Computed values

| formula | case | method | remark | adsorption energy for molecular (undissociated) adsorption, negative if favourable [eV] |
|---|---|---|---|---|
| methylated amorphous SiO2 with 2.8 Si-CH3/nm² and 1.4 OH/nm² (model of SiOCH) | acetone adsorbed, lateral cell area: 1.45 nm² | HSE06-D3(BJ)//r2SCAN+rVV10 | not checked against measurements; one patch of a glass that a learned potential made; the slab may have a lower form | -0.86 |